VNi3 intermetallic [P6_3/mmc] by r²SCAN => crystallographic density Dx 8.61 g cm⁻³, cohesive energy Ec 4.84 eV atom⁻¹, electronic density of states at the Fermi level N(EF) 0.762 per eV per atom
Ag3Mg2F7 [I4/mmm] by HSE06 => computed bandgap energy 3.60 eV
magnesium iron chloride MgFeCl4 [Fdd2] by r2SCAN+U => computed minimum direct energy gap 3.40 eV
MnTi3O6 [P1] by r2SCAN+U => volume per atom 10.8 Å3/atom
Na4ScO2F3 [C2/m] by HSE06 => computed minimum direct energy gap 5.57 eV
TlCl [Pm-3m] by r²SCAN => high-frequency dielectric constant ε∞ (r2SCAN) 5.11 [measured: electronic permittivity = 5.19]
barium palladium fluoride BaPdF6 [R-3] by r²SCAN => crystallographic density Dx 5.28 g cm⁻³, cohesive energy Ec 4.05 eV atom⁻¹
Ce3Ga2B12 [Cmmm] by r²SCAN => volume per atom 12.1 Å3/atom
U2TaC3 [P-3m1] by r²SCAN => volume per atom 13.5 Å3/atom
CsClO4 [I4_1/amd] by r²SCAN => crystallographic density Dx 3.46 g cm⁻³, signed distance to the hull of all other phases (positive above) 18 meV atom⁻¹, cohesive energy Ec 2.97 eV atom⁻¹ [measured: CsClO4 (Pnma): density = 3.317 g/cm³ (277 K)]
titanium iron nickel silicide Ti2Fe2NiSi [Ama2] by r²SCAN => crystallographic density Dx 6.36 g cm⁻³, cohesive energy Ec 5.14 eV atom⁻¹, electronic density of states at the Fermi level N(EF) 0.929 per eV per atom
Cs2AuBi intermetallic [Cmcm] by r2SCAN+rVV10 => ΔEf -0.54 eV atom⁻¹
CoPtO4 [Fdd2] by r²SCAN => volume per atom 9.7 Å3/atom
Ag2SiP2 [I-42d] by r²SCAN => computed minimum direct energy gap 0.38 eV
PdPb3 intermetallic [Cmce], spin polarization neglected by r²SCAN => ΔEf -0.18 eV atom⁻¹
potassium palladium carbide K2PdC2 [P-3m1] by r2SCAN+rVV10 => modulus of rigidity (G) 17 GPa, Young's modulus 44 GPa
CrWF6 [R-3] by r²SCAN => volume per atom 12.7 Å3/atom
Rb2BaCr2O8 [R-3m] by r²SCAN => crystallographic density Dx 4.16 g cm⁻³, signed distance to the hull of all other phases (positive above) -14 meV atom⁻¹, cohesive energy Ec 4.92 eV atom⁻¹
PON [Ima2] by r2SCAN+rVV10 => crystallographic density Dx 2.27 g cm⁻³, signed distance to the hull of all other phases (positive above) 40 meV atom⁻¹, cohesive energy Ec 5.01 eV atom⁻¹
Hg2GeSe4 [I-4] by r²SCAN => net spin moment 0.00 μB per atom
cesium lithium fluoride CsLi4F5 [P-42m] by PBE => computed minimum direct energy gap 6.26 eV
Mn3SiN4 [P-43m] by r²SCAN => crystallographic density Dx 4.79 g cm⁻³, signed distance to the hull of all other phases (positive above) 99 meV atom⁻¹, cohesive energy Ec 4.90 eV atom⁻¹, electronic density of states at the Fermi level N(EF) 0.19 per eV per atom
A15 Ti3Ir [Pm-3n] by PBE => modulus of rigidity (G) 8.4 GPa, Young's modulus 25 GPa
AgSbS2 [C2] by r2SCAN+rVV10 => ΔEf -0.21 eV atom⁻¹ [measured: AgSbS2 (phase not stated): formation enthalpy = -103 kJ/mol (298 K, EMF)]
MnGeO3 [C2/c] by r2SCAN+U => net spin moment 0.00 μB per atom
rock-salt RbCl [Fm-3m] by DD-r2SCANH with spin-orbit coupling => computed bandgap energy 8.67 eV [measured: band gap = 8.2 eV (rocksalt, 80 K, direct, Γ15(3/2)-Γ1 interband threshold, optical absorption)]
VRbHSe [P4/mmm] by r2SCAN+rVV10 => maximum local moment m_max 1.66 Bohr magnetons, μ0M 0.00 T, ferromagnetic stabilization energy relative to the lowest competing magnetic order -438.4 meV per magnetic atom
YHg intermetallic [Pm-3m], (111) facet by r²SCAN => γ_surf 1.12 J/m²
bismuth thorium oxide BiTh2O5 [C2/m] by PBE => ΔEf -3.04 eV atom⁻¹
Ta4SiO12 [I-4] by PET-OMAD => thermal pressure coefficient at 300 K from a machine-learning potential 0.57 MPa/K
cobalt iron sulfide CoFe2S6 [Pnnm] by r2SCAN+rVV10 => volume per atom 13.6 Å3/atom
lanthanum silver aluminum silicide La2AgAl2Si [C2/m] by r²SCAN => net spin moment 0.00 μB per atom